Computed values

Be2AlPN4 (P-4m2) by hybrid DFT (HSE06) → magnetization M 0.00 μB/atom
K4Na3LiSi8 (P21/c) by DFT (r2SCAN) → magnetization M 0.00 μB/atom